DFT results

With SG4, we obtain for Ir7Ni (space group I4/mmm, tetragonal) a computed band gap of 0.0 eV. With r2SCAN+D3(BJ), we obtain for Zr3S3Se2Te (space group P3m1, trigonal) (-0.8% biaxial strain in the (0001) plane) a lattice constant a of 3.720 Å, a lattice constant c of 18.47 Å, a density of 4.918 g/cm³, a mean distance to the nearest neighbour of 2.636 Å, a shortest distance from Se to its first shell of neighbours of 2.649 Å and a longest distance from Se to its first shell of neighbours of 2.693 Å.